Relaxed structures from a DFT study of the reaction O-SiMe2Cl* + NH3 → O-SiMe2(NH2)* + HCl (co-reactant's ligand exchange; following O-H* + SiMe2Cl2 → O-SiMe2Cl* + HCl; the grafted Si is bonded to one O of the surface) on α-cristobalite SiO2(101) with 4.9 single silanols per nm²

They can include metastable forms, forms that only their symmetry keeps from distorting, and reference structures, such as a clean host or a free molecule. Many lattices were held, and may come from another functional. Learned potentials proposed many of the starting structures, and made any amorphous part.

A slab (2 C, 1 Cl, 24 H, 1 N, 64 O and 33 Si atoms), relaxed in r2SCAN+rVV10 with the first 40 atoms held:
125
Lattice="12.8567 0 0 -2.0524 12.6918 0 0 0 27.5" pbc="T T F"
H 7.08 2.814 6
H 3.353 5.987 6
H -0.375 9.16 6
H 8.755 12.333 6
H 1.73 0.184 6.474
H 10.859 3.357 6.474
H 7.132 6.53 6.474
H 3.405 9.703 6.474
O 5.86 1.102 7.332
O 2.133 4.275 7.332
O 11.262 7.448 7.332
O 7.535 10.621 7.332
Si 6.589 2.542 7.355
Si 2.862 5.715 7.355
Si -0.866 8.888 7.355
Si 8.264 12.061 7.355
Si 2.254 0.294 7.843
O 9.266 0.518 7.774
Si 11.383 3.467 7.843
O 5.539 3.691 7.774
Si 7.656 6.64 7.843
O 1.812 6.864 7.774
Si 3.929 9.813 7.843
O 10.942 10.037 7.774
O 0 2.816 7.898
O 9.129 5.989 7.898
O 5.402 9.162 7.898
O 1.675 12.335 7.898
Si 5.232 0.017 8.345
O 2.383 1.84 8.29
Si 1.505 3.19 8.345
O 11.512 5.013 8.29
Si 10.634 6.363 8.345
O 7.785 8.186 8.29
Si 6.907 9.536 8.345
O 4.058 11.358 8.29
O 7.806 2.577 8.414
O 4.078 5.75 8.414
O 0.351 8.923 8.414
O 9.48 12.096 8.414
Si 10.776 11.239 8.846
Si 9.11 1.721 8.853
O 10.409 2.679 8.863
Si 5.378 4.891 8.853
O 6.68 5.848 8.865
Si 1.649 8.064 8.852
O 2.954 9.018 8.868
O -0.773 12.188 8.869
O 5.249 0.642 9.838
O 1.529 3.84 9.819
O 10.674 7.019 9.818
O 6.919 10.159 9.834
O 5.191 4.299 10.345
O 1.439 7.482 10.346
O 10.525 10.659 10.333
O 8.961 1.151 10.356
O 0.126 2.141 11.247
O 9.21 5.343 11.197
Si 4.616 0.4 11.304
Si 0.88 3.576 11.264
Si 9.999 6.754 11.251
O 5.464 8.55 11.316
Si 6.261 9.96 11.293
O 1.759 11.681 11.266
O -0.161 4.764 11.609
O 8.973 7.952 11.598
O 5.291 11.199 11.621
O 3.6 1.611 11.656
Si 11.065 10.839 11.844
Si 9.438 1.382 11.888
Si 5.683 4.527 11.873
Si 1.931 7.676 11.877
O -0.33 10.175 11.973
O 7.16 3.918 12.112
O 3.399 7.047 12.086
O 10.906 0.761 12.173
O 9.564 2.954 12.249
O 5.799 6.098 12.216
O -1.64 12.395 12.249
Si 8.701 4.313 12.348
O 2.044 9.237 12.273
Si 1.189 10.605 12.328
O 5.768 0.404 12.434
Si 12.468 1.1 12.385
O 2.05 3.622 12.375
O 11.151 6.763 12.388
Si 4.931 7.452 12.389
O 7.453 9.959 12.399
Si -0.387 5.895 12.746
Si 8.762 9.078 12.739
O 8.382 0.631 12.841
Si 3.366 2.764 12.772
O 4.647 3.749 12.845
O 0.884 6.892 12.837
O 10.038 10.07 12.839
Si 5.07 12.289 12.818
O 8.918 5.032 13.801
O 1.282 11.275 13.789
O -0.123 1.754 13.856
O 5.048 8.022 13.901
H 0.807 1.782 14.137
H 9.821 4.984 14.148
O 2.947 2.139 14.211
O -0.744 5.19 14.173
H 5.924 8.274 14.215
O 8.462 8.372 14.182
H 8.671 7.432 14.259
O 4.895 11.606 14.254
H -0.344 4.331 14.354
H 3.511 1.506 14.679
H 5.744 11.383 14.739
H 7.919 11.717 14.79
H 1.904 8.574 15.32
H 3.315 9.64 15.378
H -0.995 9.914 15.371
H 7.718 10.21 15.387
Si 1.237 10.924 15.385
N 7.331 11.151 15.397
H -1.093 11.659 15.647
C 2.31 9.483 15.779
C -0.531 10.754 15.898
H 7.442 11.514 16.338
Cl 2.007 12.615 16.324
H 2.38 9.316 16.857
H -0.627 10.579 16.973

A slab (2 C, 1 Cl, 24 H, 1 N, 64 O and 33 Si atoms), relaxed in r2SCAN+rVV10 with the first 40 atoms held:
125
Lattice="12.8567 0 0 -2.0524 12.6918 0 0 0 27.5" pbc="T T F"
H 7.08 2.814 6
H 3.353 5.987 6
H -0.375 9.16 6
H 8.755 12.333 6
H 1.73 0.184 6.474
H 10.859 3.357 6.474
H 7.132 6.53 6.474
H 3.405 9.703 6.474
O 5.86 1.102 7.332
O 2.133 4.275 7.332
O 11.262 7.448 7.332
O 7.535 10.621 7.332
Si 6.589 2.542 7.355
Si 2.862 5.715 7.355
Si -0.866 8.888 7.355
Si 8.264 12.061 7.355
Si 2.254 0.294 7.843
O 9.266 0.518 7.774
Si 11.383 3.467 7.843
O 5.539 3.691 7.774
Si 7.656 6.64 7.843
O 1.812 6.864 7.774
Si 3.929 9.813 7.843
O 10.942 10.037 7.774
O 0 2.816 7.898
O 9.129 5.989 7.898
O 5.402 9.162 7.898
O 1.675 12.335 7.898
Si 5.232 0.017 8.345
O 2.383 1.84 8.29
Si 1.505 3.19 8.345
O 11.512 5.013 8.29
Si 10.634 6.363 8.345
O 7.785 8.186 8.29
Si 6.907 9.536 8.345
O 4.058 11.358 8.29
O 7.806 2.577 8.414
O 4.078 5.75 8.414
O 0.351 8.923 8.414
O 9.48 12.096 8.414
Si 10.776 11.238 8.845
Si 9.11 1.72 8.852
O 10.409 2.68 8.864
Si 5.378 4.891 8.854
O 6.68 5.849 8.866
Si 1.65 8.065 8.852
O 2.954 9.019 8.868
O -0.774 12.189 8.87
O 5.251 0.644 9.838
O 1.525 3.838 9.82
O 10.67 7.02 9.818
O 6.919 10.161 9.833
O 5.194 4.299 10.347
O 1.441 7.485 10.346
O 10.526 10.653 10.329
O 8.963 1.146 10.354
O 9.212 5.343 11.203
Si 4.617 0.401 11.304
O 0.123 2.148 11.26
Si 0.88 3.581 11.27
Si 9.997 6.757 11.253
O 5.476 8.548 11.322
Si 6.264 9.963 11.294
O 1.759 11.683 11.262
O -0.156 4.772 11.617
O 8.97 7.953 11.604
O 5.288 11.197 11.62
O 3.601 1.611 11.657
Si 11.07 10.835 11.839
Si 9.441 1.376 11.885
Si 5.688 4.525 11.875
Si 1.939 7.68 11.875
O -0.324 10.17 11.968
O 7.164 3.915 12.114
O 3.405 7.048 12.083
O 10.907 0.751 12.173
O 9.57 2.948 12.241
O 5.803 6.096 12.22
O -1.633 12.392 12.236
O 2.054 9.242 12.272
Si 1.193 10.606 12.325
O 5.767 0.401 12.436
Si 12.469 1.093 12.388
O 2.054 3.628 12.376
Si 8.706 4.307 12.35
O 11.152 6.771 12.387
Si 4.937 7.451 12.392
O 7.459 9.972 12.396
Si -0.384 5.909 12.748
Si 8.763 9.084 12.739
O 8.382 0.63 12.838
Si 3.368 2.766 12.773
O 4.652 3.747 12.846
O 0.89 6.902 12.838
O 10.046 10.069 12.837
Si 5.071 12.288 12.818
O 8.926 5.014 13.807
O 1.281 11.278 13.786
O -0.124 1.723 13.868
O 5.045 8.018 13.906
H 0.807 1.765 14.143
H 9.832 4.968 14.149
O 2.947 2.142 14.212
O -0.746 5.219 14.181
H 5.916 8.286 14.22
O 8.454 8.392 14.186
H 8.687 7.46 14.286
O 4.905 11.606 14.256
H -0.287 4.405 14.414
H 3.51 1.51 14.682
H 5.764 11.41 14.741
H 7.931 11.768 14.742
H 1.869 8.579 15.366
H 3.284 9.643 15.375
H -1.019 9.939 15.355
H 7.742 10.273 15.373
Si 1.218 10.938 15.383
N 7.357 11.214 15.372
H -1.11 11.688 15.598
C 2.285 9.497 15.795
C -0.558 10.785 15.876
H 7.488 11.595 16.303
Cl 1.99 12.628 16.323
H 2.371 9.359 16.875
H -0.674 10.629 16.952

A slab (2 C, 23 H, 1 N, 64 O and 33 Si atoms), relaxed in r2SCAN+rVV10 with the first 40 atoms held:
123
Lattice="12.8567 0 0 -2.0524 12.6918 0 0 0 27.5" pbc="T T F"
H 7.08 2.814 6
H 3.353 5.987 6
H -0.375 9.16 6
H 8.755 12.333 6
H 1.73 0.184 6.474
H 10.859 3.357 6.474
H 7.132 6.53 6.474
H 3.405 9.703 6.474
O 5.86 1.102 7.332
O 2.133 4.275 7.332
O 11.262 7.448 7.332
O 7.535 10.621 7.332
Si 6.589 2.542 7.355
Si 2.862 5.715 7.355
Si -0.866 8.888 7.355
Si 8.264 12.061 7.355
Si 2.254 0.294 7.843
O 9.266 0.518 7.774
Si 11.383 3.467 7.843
O 5.539 3.691 7.774
Si 7.656 6.64 7.843
O 1.812 6.864 7.774
Si 3.929 9.813 7.843
O 10.942 10.037 7.774
O 0 2.816 7.898
O 9.129 5.989 7.898
O 5.402 9.162 7.898
O 1.675 12.335 7.898
Si 5.232 0.017 8.345
O 2.383 1.84 8.29
Si 1.505 3.19 8.345
O 11.512 5.013 8.29
Si 10.634 6.363 8.345
O 7.785 8.186 8.29
Si 6.907 9.536 8.345
O 4.058 11.358 8.29
O 7.806 2.577 8.414
O 4.078 5.75 8.414
O 0.351 8.923 8.414
O 9.48 12.096 8.414
Si 10.773 11.237 8.848
Si 9.109 1.72 8.854
O 10.409 2.678 8.865
Si 5.378 4.892 8.856
O 6.681 5.847 8.865
Si 1.65 8.065 8.855
O 2.955 9.02 8.867
O -0.773 12.185 8.869
O 5.243 0.637 9.839
O 1.535 3.834 9.82
O 10.676 7.008 9.821
O 6.934 10.174 9.825
O 10.5 10.66 10.331
O 8.95 1.151 10.359
O 5.185 4.33 10.361
O 1.457 7.495 10.356
O 0.145 2.11 11.23
O 9.222 5.313 11.198
O 5.486 8.494 11.23
Si 4.603 0.39 11.302
Si 0.887 3.552 11.265
Si 10.001 6.732 11.253
Si 6.275 9.91 11.268
O 1.765 11.662 11.274
O -0.166 4.732 11.607
O 8.967 7.923 11.592
O 5.259 11.112 11.622
O 3.596 1.597 11.666
Si 11.04 10.816 11.846
Si 9.432 1.361 11.894
Si 5.666 4.526 11.897
Si 1.924 7.684 11.897
O -0.348 10.158 11.935
O 7.148 3.924 12.12
O 3.405 7.091 12.131
O 10.906 0.763 12.16
O 9.529 2.926 12.286
O 5.78 6.091 12.295
O 2.02 9.241 12.318
Si 1.151 10.604 12.338
O -1.661 12.367 12.269
O 5.784 0.398 12.412
Si 12.47 1.087 12.382
O 2.049 3.603 12.383
Si 8.692 4.302 12.358
O 11.154 6.738 12.389
Si 4.949 7.472 12.376
O 7.438 9.917 12.393
Si -0.386 5.866 12.744
Si 8.748 9.038 12.748
O 8.375 0.573 12.828
Si 3.356 2.737 12.803
O 0.885 6.863 12.832
O 10.028 10.025 12.837
Si 5.068 12.248 12.762
O 4.638 3.73 12.855
O -0.108 1.774 13.836
O 8.912 5.033 13.805
O 5.156 8.192 13.83
O 1.187 11.292 13.78
H 0.828 1.811 14.101
O 2.962 2.099 14.23
H 9.814 4.979 14.154
O -0.736 5.153 14.169
H 8.68 7.372 14.237
H 6.062 8.168 14.173
O 8.408 8.297 14.16
O 4.862 11.556 14.221
H -0.375 4.27 14.315
H 4.926 10.593 14.25
H 3.529 1.415 14.697
H 5.276 0.041 15.307
Si 1.298 11.411 15.408
N 4.318 0.157 15.633
H 3.042 9.664 15.612
H -0.826 12.631 15.718
H 1.428 8.988 15.83
H -1.048 10.891 15.916
C 2.061 9.851 16.059
C -0.375 11.726 16.134
H 4.351 0.524 16.577
H 2.189 9.89 17.145
H -0.334 11.838 17.222

A slab (2 C, 23 H, 1 N, 64 O and 33 Si atoms), relaxed in r2SCAN+rVV10 with the first 40 atoms held:
123
Lattice="12.8567 0 0 -2.0524 12.6918 0 0 0 27.5" pbc="T T F"
H 7.08 2.814 6
H 3.353 5.987 6
H -0.375 9.16 6
H 8.755 12.333 6
H 1.73 0.184 6.474
H 10.859 3.357 6.474
H 7.132 6.53 6.474
H 3.405 9.703 6.474
O 5.86 1.102 7.332
O 2.133 4.275 7.332
O 11.262 7.448 7.332
O 7.535 10.621 7.332
Si 6.589 2.542 7.355
Si 2.862 5.715 7.355
Si -0.866 8.888 7.355
Si 8.264 12.061 7.355
Si 2.254 0.294 7.843
O 9.266 0.518 7.774
Si 11.383 3.467 7.843
O 5.539 3.691 7.774
Si 7.656 6.64 7.843
O 1.812 6.864 7.774
Si 3.929 9.813 7.843
O 10.942 10.037 7.774
O 0 2.816 7.898
O 9.129 5.989 7.898
O 5.402 9.162 7.898
O 1.675 12.335 7.898
Si 5.232 0.017 8.345
O 2.383 1.84 8.29
Si 1.505 3.19 8.345
O 11.512 5.013 8.29
Si 10.634 6.363 8.345
O 7.785 8.186 8.29
Si 6.907 9.536 8.345
O 4.058 11.358 8.29
O 7.806 2.577 8.414
O 4.078 5.75 8.414
O 0.351 8.923 8.414
O 9.48 12.096 8.414
Si 9.109 1.72 8.852
O 10.409 2.678 8.863
Si 5.378 4.892 8.853
O 6.679 5.849 8.866
Si 1.649 8.066 8.851
O 2.955 9.018 8.87
Si 10.775 11.238 8.85
O -0.772 12.187 8.868
O 5.27 0.63 9.839
O 1.543 3.833 9.822
O 10.681 7.012 9.819
O 6.899 10.162 9.836
O 5.186 4.306 10.347
O 1.43 7.49 10.346
O 10.527 10.667 10.34
O 8.944 1.152 10.352
O 0.153 2.101 11.219
O 9.208 5.333 11.19
Si 4.635 0.37 11.297
Si 0.891 3.543 11.262
Si 10.002 6.743 11.251
O 5.48 8.523 11.316
Si 6.273 9.941 11.308
O 1.787 11.647 11.266
O 3.601 1.574 11.623
O -0.161 4.718 11.611
O 8.986 7.943 11.596
O 5.28 11.153 11.685
Si 9.435 1.377 11.881
Si 5.681 4.51 11.877
Si 1.921 7.653 11.877
Si 11.061 10.827 11.858
O -0.323 10.178 11.971
O 10.906 0.755 12.124
O 7.159 3.906 12.103
O 3.395 7.033 12.071
O 9.568 2.948 12.247
Si 8.701 4.304 12.342
O 5.787 6.076 12.255
O 2.032 9.207 12.321
Si 1.192 10.593 12.338
O -1.646 12.38 12.284
O 5.772 0.39 12.439
Si 12.459 1.088 12.369
O 2.055 3.582 12.386
O 11.159 6.729 12.384
Si 4.926 7.436 12.382
O 7.468 9.935 12.399
Si 3.375 2.716 12.748
Si -0.389 5.851 12.746
O 8.378 0.636 12.833
O 4.645 3.712 12.834
O 0.888 6.845 12.83
Si 8.769 9.051 12.761
O 10.054 10.036 12.847
Si 5.087 12.287 12.847
O -0.154 1.794 13.822
O 8.905 5.027 13.794
O 1.316 11.265 13.806
O 5.005 8.035 13.894
H 0.764 1.78 14.134
O 3.015 2.017 14.179
H 9.801 4.969 14.159
O -0.731 5.139 14.171
H 8.67 7.371 14.23
H 5.875 8.307 14.215
O 8.46 8.312 14.176
H -0.416 4.235 14.293
O 5.013 11.694 14.328
H 3.452 1.178 14.366
H 4.274 11.113 14.65
H 0.33 8.488 14.789
H 3.369 9.176 14.893
H -0.823 9.704 15.348
Si 1.481 10.605 15.318
N 3.11 10.011 15.413
C 0.18 9.298 15.511
H 3.505 9.937 16.343
H 4.175 0.036 16.405
H 0.363 12.499 16.431
H 0.206 8.853 16.51
C 1.325 11.989 16.538
H 1.385 11.627 17.568

A slab (2 C, 23 H, 1 N, 64 O and 33 Si atoms), relaxed in r2SCAN+rVV10 with the first 40 atoms held:
123
Lattice="12.8567 0 0 -2.0524 12.6918 0 0 0 27.5" pbc="T T F"
H 7.08 2.814 6
H 3.353 5.987 6
H -0.375 9.16 6
H 8.755 12.333 6
H 1.73 0.184 6.474
H 10.859 3.357 6.474
H 7.132 6.53 6.474
H 3.405 9.703 6.474
O 5.86 1.102 7.332
O 2.133 4.275 7.332
O 11.262 7.448 7.332
O 7.535 10.621 7.332
Si 6.589 2.542 7.355
Si 2.862 5.715 7.355
Si -0.866 8.888 7.355
Si 8.264 12.061 7.355
Si 2.254 0.294 7.843
O 9.266 0.518 7.774
Si 11.383 3.467 7.843
O 5.539 3.691 7.774
Si 7.656 6.64 7.843
O 1.812 6.864 7.774
Si 3.929 9.813 7.843
O 10.942 10.037 7.774
O 0 2.816 7.898
O 9.129 5.989 7.898
O 5.402 9.162 7.898
O 1.675 12.335 7.898
Si 5.232 0.017 8.345
O 2.383 1.84 8.29
Si 1.505 3.19 8.345
O 11.512 5.013 8.29
Si 10.634 6.363 8.345
O 7.785 8.186 8.29
Si 6.907 9.536 8.345
O 4.058 11.358 8.29
O 7.806 2.577 8.414
O 4.078 5.75 8.414
O 0.351 8.923 8.414
O 9.48 12.096 8.414
Si 9.103 1.72 8.845
O 10.411 2.67 8.866
Si 5.38 4.892 8.851
O 6.68 5.851 8.865
Si 1.649 8.066 8.851
O 2.955 9.018 8.869
Si 10.775 11.239 8.852
O -0.772 12.188 8.869
O 5.274 0.633 9.837
O 1.553 3.8 9.838
O 10.69 7.011 9.82
O 6.911 10.165 9.835
O 8.874 1.146 10.332
O 5.203 4.304 10.344
O 1.435 7.493 10.349
O 10.533 10.685 10.352
O 9.27 5.286 11.184
Si 4.65 0.368 11.299
O 0.165 2.099 11.283
Si 0.937 3.525 11.3
Si 10.031 6.713 11.255
O 5.497 8.507 11.293
Si 6.287 9.924 11.304
O 1.8 11.644 11.26
O 3.62 1.565 11.644
O -0.108 4.711 11.636
O 8.99 7.89 11.613
O 5.29 11.125 11.695
Si 9.422 1.331 11.84
Si 5.714 4.508 11.869
Si 1.941 7.656 11.876
Si 11.06 10.817 11.874
O 10.888 0.661 11.959
O -0.314 10.189 11.975
O 7.194 3.898 12.084
O 3.415 7.032 12.059
O 9.592 2.892 12.238
O 5.822 6.076 12.244
Si 8.742 4.261 12.332
O 2.045 9.21 12.322
Si 1.206 10.597 12.335
O 5.797 0.373 12.432
Si 12.4 1.057 12.351
O 2.1 3.554 12.42
O 11.19 6.715 12.385
Si 4.948 7.426 12.369
O 7.483 9.904 12.395
O -1.681 12.359 12.364
O 8.404 0.595 12.838
Si 3.432 2.701 12.79
O 4.682 3.728 12.831
Si -0.353 5.849 12.758
O 0.916 6.854 12.842
Si 8.776 9.012 12.763
O 10.066 9.991 12.848
Si 5.098 12.262 12.852
O 12.507 1.82 13.792
O 8.954 4.975 13.787
O 1.329 11.273 13.803
O 5.026 8.035 13.877
H 9.856 4.934 14.138
O 3.24 2.012 14.244
O -0.694 5.144 14.188
H 8.676 7.349 14.248
H 5.899 8.288 14.205
O 8.461 8.288 14.186
H 3.38 1.06 14.278
H -0.328 4.261 14.321
O 5.022 11.674 14.336
H 12.443 1.285 14.587
H 4.281 11.095 14.656
H 0.329 8.495 14.786
H 3.366 9.163 14.877
H -0.823 9.723 15.32
Si 1.49 10.608 15.315
N 3.111 9.994 15.406
C 0.176 9.311 15.5
H 3.506 9.908 16.336
H 4.203 0.03 16.4
H 0.395 12.508 16.444
H 0.185 8.873 16.502
C 1.352 11.986 16.541
H 1.418 11.618 17.569

A slab (2 C, 23 H, 1 N, 64 O and 33 Si atoms), relaxed in r2SCAN+rVV10 with the first 40 atoms held:
123
Lattice="12.8567 0 0 -2.0524 12.6918 0 0 0 27.5" pbc="T T F"
H 7.08 2.814 6
H 3.353 5.987 6
H -0.375 9.16 6
H 8.755 12.333 6
H 1.73 0.184 6.474
H 10.859 3.357 6.474
H 7.132 6.53 6.474
H 3.405 9.703 6.474
O 5.86 1.102 7.332
O 2.133 4.275 7.332
O 11.262 7.448 7.332
O 7.535 10.621 7.332
Si 6.589 2.542 7.355
Si 2.862 5.715 7.355
Si -0.866 8.888 7.355
Si 8.264 12.061 7.355
Si 2.254 0.294 7.843
O 9.266 0.518 7.774
Si 11.383 3.467 7.843
O 5.539 3.691 7.774
Si 7.656 6.64 7.843
O 1.812 6.864 7.774
Si 3.929 9.813 7.843
O 10.942 10.037 7.774
O 0 2.816 7.898
O 9.129 5.989 7.898
O 5.402 9.162 7.898
O 1.675 12.335 7.898
Si 5.232 0.017 8.345
O 2.383 1.84 8.29
Si 1.505 3.19 8.345
O 11.512 5.013 8.29
Si 10.634 6.363 8.345
O 7.785 8.186 8.29
Si 6.907 9.536 8.345
O 4.058 11.358 8.29
O 7.806 2.577 8.414
O 4.078 5.75 8.414
O 0.351 8.923 8.414
O 9.48 12.096 8.414
Si 10.773 11.237 8.847
Si 9.11 1.72 8.854
O 10.409 2.679 8.865
Si 5.378 4.892 8.856
O 6.681 5.848 8.866
Si 1.651 8.066 8.854
O 2.955 9.021 8.868
O -0.773 12.185 8.87
O 5.247 0.644 9.836
O 1.533 3.833 9.821
O 10.674 7.008 9.822
O 6.933 10.175 9.826
O 10.497 10.656 10.328
O 8.953 1.145 10.357
O 5.188 4.327 10.36
O 1.46 7.494 10.356
O 0.137 2.118 11.239
O 9.219 5.318 11.206
O 5.495 8.494 11.237
Si 4.604 0.393 11.297
Si 0.886 3.557 11.268
Si 10.001 6.737 11.255
Si 6.279 9.913 11.271
O 1.769 11.663 11.256
O -0.16 4.743 11.612
O 8.97 7.93 11.597
O 5.26 11.112 11.629
O 3.593 1.596 11.664
Si 11.046 10.816 11.839
Si 9.436 1.359 11.891
Si 5.67 4.521 11.896
Si 1.931 7.688 11.894
O -0.342 10.156 11.921
O 7.151 3.919 12.122
O 3.411 7.092 12.131
O 10.908 0.756 12.163
O 9.536 2.925 12.274
O 5.783 6.086 12.293
O 2.029 9.246 12.31
Si 1.156 10.606 12.322
O -1.652 12.369 12.254
O 5.783 0.402 12.409
Si 12.472 1.084 12.383
O 2.05 3.605 12.385
Si 8.696 4.298 12.36
O 11.155 6.746 12.39
Si 4.955 7.468 12.379
O 7.445 9.928 12.394
Si -0.383 5.878 12.746
O 8.376 0.577 12.826
Si 3.356 2.735 12.802
O 0.89 6.874 12.833
Si 8.754 9.047 12.75
O 10.038 10.03 12.838
Si 5.067 12.254 12.763
O 4.641 3.726 12.854
O -0.104 1.752 13.844
O 8.918 5.014 13.812
O 5.164 8.181 13.837
O 1.19 11.302 13.76
H 0.833 1.795 14.103
O 2.964 2.097 14.229
H 9.822 4.961 14.157
O -0.736 5.176 14.176
H 6.069 8.152 14.179
O 8.411 8.315 14.166
O 4.85 11.573 14.226
H 8.709 7.401 14.263
H 4.959 10.615 14.275
H -0.331 4.32 14.358
H 3.531 1.41 14.695
H 5.273 0.043 15.316
Si 1.3 11.405 15.388
H 3.023 9.635 15.514
N 4.311 0.154 15.631
H -0.832 12.608 15.699
H 1.419 8.986 15.842
H -1.046 10.864 15.858
C 2.076 9.843 16.021
C -0.38 11.698 16.102
H 4.331 0.515 16.578
H 2.273 9.891 17.096
H -0.354 11.787 17.193

A slab (2 C, 23 H, 1 N, 64 O and 33 Si atoms), relaxed in r2SCAN+rVV10 with the first 40 atoms held:
123
Lattice="12.8567 0 0 -2.0524 12.6918 0 0 0 27.5" pbc="T T F"
H 7.08 2.814 6
H 3.353 5.987 6
H -0.375 9.16 6
H 8.755 12.333 6
H 1.73 0.184 6.474
H 10.859 3.357 6.474
H 7.132 6.53 6.474
H 3.405 9.703 6.474
O 5.86 1.102 7.332
O 2.133 4.275 7.332
O 11.262 7.448 7.332
O 7.535 10.621 7.332
Si 6.589 2.542 7.355
Si 2.862 5.715 7.355
Si -0.866 8.888 7.355
Si 8.264 12.061 7.355
Si 2.254 0.294 7.843
O 9.266 0.518 7.774
Si 11.383 3.467 7.843
O 5.539 3.691 7.774
Si 7.656 6.64 7.843
O 1.812 6.864 7.774
Si 3.929 9.813 7.843
O 10.942 10.037 7.774
O 0 2.816 7.898
O 9.129 5.989 7.898
O 5.402 9.162 7.898
O 1.675 12.335 7.898
Si 5.232 0.017 8.345
O 2.383 1.84 8.29
Si 1.505 3.19 8.345
O 11.512 5.013 8.29
Si 10.634 6.363 8.345
O 7.785 8.186 8.29
Si 6.907 9.536 8.345
O 4.058 11.358 8.29
O 7.806 2.577 8.414
O 4.078 5.75 8.414
O 0.351 8.923 8.414
O 9.48 12.096 8.414
Si 1.649 8.066 8.85
Si 10.776 11.238 8.85
Si 9.109 1.721 8.852
O 10.409 2.678 8.864
Si 5.379 4.892 8.852
O 6.68 5.849 8.866
O 2.954 9.018 8.87
O -0.772 12.187 8.869
O 5.267 0.628 9.84
O 1.541 3.833 9.823
O 10.68 7.014 9.818
O 6.9 10.164 9.835
O 5.192 4.308 10.348
O 1.433 7.485 10.343
O 10.531 10.663 10.339
O 8.943 1.15 10.351
O 0.153 2.102 11.224
O 9.217 5.328 11.19
Si 4.634 0.374 11.302
Si 0.891 3.543 11.264
Si 10.004 6.742 11.251
O 5.482 8.524 11.315
Si 6.272 9.942 11.307
O 1.783 11.652 11.275
O 3.607 1.582 11.631
O -0.161 4.718 11.615
O 8.983 7.938 11.598
O 5.278 11.151 11.687
Si 9.437 1.372 11.879
Si 5.69 4.514 11.877
Si 1.928 7.651 11.873
Si 11.064 10.822 11.857
O -0.321 10.171 11.974
O 10.907 0.748 12.121
O 7.166 3.906 12.107
O 3.401 7.029 12.07
O 9.572 2.942 12.247
Si 8.709 4.3 12.343
O 5.798 6.079 12.255
O 2.04 9.205 12.311
Si 1.194 10.588 12.341
O -1.643 12.376 12.281
O 5.775 0.392 12.441
Si 12.46 1.083 12.369
O 2.055 3.584 12.389
O 11.163 6.735 12.383
Si 4.931 7.435 12.382
O 7.468 9.936 12.398
Si -0.386 5.856 12.746
O 8.381 0.632 12.834
Si 3.379 2.728 12.752
O 4.651 3.723 12.835
O 0.894 6.845 12.828
Si 8.767 9.05 12.759
O 10.054 10.032 12.845
Si 5.087 12.285 12.848
O -0.157 1.782 13.826
O 8.918 5.021 13.795
O 1.318 11.243 13.814
O 5.009 8.035 13.894
H 0.759 1.76 14.144
O 3.017 2.044 14.189
H 9.817 4.97 14.153
O -0.733 5.153 14.175
H 8.669 7.374 14.233
H 5.881 8.301 14.214
O 8.454 8.315 14.175
H -0.398 4.259 14.313
O 5.014 11.693 14.33
H 3.514 1.255 14.433
H 4.276 11.111 14.654
H 0.38 8.436 14.779
H 3.396 9.175 14.904
H -0.803 9.632 15.319
Si 1.483 10.574 15.321
N 3.121 10.007 15.422
C 0.205 9.243 15.497
H 3.516 9.943 16.353
H 0.33 12.444 16.438
H 2.087 12.69 16.445
H 0.225 8.801 16.497
C 1.295 11.942 16.556
H 1.342 11.568 17.583
